First-principles data

| compound | symmetry | method | remark | highest-frequency Γ mode without LO–TO splitting [cm⁻¹] |
|---|---|---|---|---|
| BaSrBiAt | #160 | DFT (PBEsol) | without LO-TO splitting | 118 |
| YScInN3 | P4/nmm | PET-OMAD-S+D3(BJ) (machine-learned potential) | without LO-TO splitting | 638 |
| CrPd4Au4 | #139 | MACE-MPA-0 (machine-learned potential) | not the ground state; without LO-TO splitting | 181 |
| Sc4InGeC2 | #187 | DFT (PBEsol) | without LO-TO splitting | 556 |